Computed values

SrZn₂Ga₂ (space group I4/mmm, tetragonal) / DFT-r2SCAN / magnitude of e²qQ/h at the Zn site 4.34 MHz / highest nuclear quadrupole resonance frequency of zinc 1.30 MHz / Vzz(Ga) -5.42 ×10²¹ V/m² / Ga quadrupolar asymmetry parameter ηQ 0.00 / magnitude of e²qQ/h at the Ga site 22.4 MHz / highest nuclear quadrupole resonance frequency of gallium 11.2 MHz